First-principles data

Q: What does LDA+U give for Fr₂MnCdBrCl₅ (space group Cm) (remark: doubtful: it includes the strain energy of another functional's geometry)?
A: The mixing enthalpy with respect to Amm2 Fr₂Mn₂BrCl₅ and Amm2 Fr₂Cd₂BrCl₅ is 0.847 meV atom⁻¹.